First-principles data

Crystal & Symmetry & Case & Method & Total magnetic moment per cell [Bohr magnetons] & max. atomic spin moment m_s [Bohr magnetons] \\
\hline
Rb₂FeI₄ & P2₁, monoclinic & neutral Vac_I center (site 1 of 4), 28-atom cell & r²SCAN+rVV10 & 15 & 3.440 \\